First-principles data

Z phase (CrNbN), +1.6% equibiaxial strain in (100), other strain components zero | HSE06 | density of electronic states g(E) within roughly 0.2 eV on either side of the Fermi level 0.277 states/eV per atom
trigonal Ga<sub>3</sub>B<sub>5</sub>N<sub>5</sub>As<sub>3</sub> (P3m1, no. 156), with the lattice vectors of Al<sub>3</sub>B<sub>5</sub>N<sub>5</sub>As<sub>3</sub> | LDA | density of electronic states g(E) within roughly 0.4 eV on either side of the Fermi level 0.293 states/eV per atom
HgPd2Ag (Fm-3m) | AM05 | density of electronic states g(E) within roughly 0.2 eV on either side of the Fermi level 0.259 states/eV per atom | average band velocity magnitude at E<sub>F</sub> 8.118 10⁵ m/s
monoclinic AuW<sub>2</sub> (C2/m, no. 12) | WC (remark: doubtful: it includes the strain energy of another functional's geometry) | E<sub>f</sub> 0.34 eV/atom
SiN2 (Pa-3), -2.4% biaxial strain in the (001) plane | SCAN+rVV10 | hole conductivity effective mass (directional harmonic mean) 0.714 m₀ | strain energy 25.72 meV atom⁻¹ | half-trace of the in-plane stress tensor (compression negative) -23.75 GPa
V4ZnC2As (P-6m2) | HSE06 | volume per atom 11.7 A^3/atom
hexagonal Al<sub>2</sub>Cu<sub>3</sub>Ti (P6<sub>3</sub>/mmc, no. 194) | PBEsol | B<sub>0</sub> 139 GPa
rhombohedral NbCdO<sub>3</sub> (R-3, no. 148) | r²SCAN | power reflection coefficient at 589 nm 19.85 % | refractive index at a wavelength of 589 nm 1.900 | extinction coefficient at 589 nm 1.036 | refractive index at a wavelength of 193 nm 1.637 | extinction coefficient at 193 nm 1.324
monoclinic Sn<sub>5</sub>GeSe<sub>6</sub> (C2/m, no. 12) | vdW-DF-cx (remark: doubtful: it includes the strain energy of another functional's geometry) | E<sub>f</sub> -0.48 eV/atom
double perovskite AuAgCs<sub>2</sub>Cl<sub>6</sub> (I4/mmm, no. 139), +2.4% strain applied along the [001] axis | PBEsol (remark: without LO-TO splitting) | highest-frequency Γ mode without LO–TO splitting 326 cm^-1
Hf2MoSe6 (C2/m) | LDA | theoretical band gap 0.00 eV
cubic Ni<sub>3</sub>Ru<sub>5</sub> (Im-3m, no. 229) | PET-OMat-S (machine-learned potential) (remark: without LO-TO splitting) | highest-frequency Γ mode without LO–TO splitting 260 cm^-1
tetragonal Sc<sub>2</sub>Ba<sub>2</sub>O<sub>5</sub> (P4/mmm, no. 123), P = 9 GPa | HSE06 | volume per atom 14.6 A^3/atom
HfCo2NiSi5 (P3m1), -0.8% uniaxial strain along [0001] | r²SCAN | a 3.855 Å | c 9.619 Å | ρ<sub>calc</sub> 6.646 g/cm³ | mean distance to the closest neighbouring atom 2.308 Å | minimum first-shell distance around Si 2.230 Å | distance from silicon to the furthest atom in its first coordination sphere 2.846 Å
hexagonal PbMg<sub>7</sub> (P-6m2, no. 187) | MACE-MPA-0 (machine-learned potential) | E<sub>f</sub> -0.02 eV/atom
Mn2GeCl6 (P-31m) | LDA | volume per atom 21.7 A^3/atom
monoclinic Sn<sub>2</sub>MgSe<sub>3</sub> (C2/m, no. 12), Imm2 atomic arrangement | HSE06 | theoretical band gap 0.43 eV
cubic Zn<sub>7</sub>Ru (Fm-3m, no. 225), +1% strain applied along the [001] axis | r²SCAN | volume per atom 13.8 A^3/atom
MgSn3N4 (Pm-3m) | vdW-DF-cx | density of electronic states g(E) within roughly 0.2 eV on either side of the Fermi level 0.202 states/eV per atom | G<sub>Hill</sub> 96.25 GPa | aggregate Young's modulus Y (VRH) 237.9 GPa | elastic stiffness coefficient c<sub>11</sub> 272.4 GPa | elastic stiffness coefficient c<sub>12</sub> 89.23 GPa | elastic stiffness coefficient c<sub>44</sub> 99.48 GPa
tetragonal BiNi<sub>4</sub>Ag<sub>4</sub> (I4/mmm, no. 139) | PBEsol+DMFT | maximum dynamically screened moment of a d shell in the paramagnetic state 0.379 Bohr magnetons | instantaneous d-shell moment (maximum over sites) 1.011 Bohr magnetons | m*/m<sub>band</sub> 2.598
La2Ni4PdSi3 (P-4m2) | SevenNet-l3i5 (machine-learned potential) | lowest optical phonon frequency at Γ (imaginary shown as negative) 36.68 cm^-1
trigonal Ge<sub>3</sub>SSe<sub>3</sub>Te<sub>2</sub> (P3m1, no. 156), ε<sub>biax</sub> = -1.2% in the (0001) plane | LDA | density of electronic states g(E) within roughly 0.2 eV on either side of the Fermi level 0.530 states/eV per atom
monoclinic RhRbCs<sub>3</sub>O<sub>4</sub> (Cm, no. 8) | HSE06 | theoretical band gap 2.43 eV
monoclinic HgPb<sub>5</sub>S<sub>6</sub> (C2/m, no. 12), ε<sub>biax</sub> = +1.6% in the (001) plane | PBEsol (remark: doubtful: the gap is so narrow that the bands may be inverted) | hole conductivity effective mass (directional harmonic mean) 0.296 m₀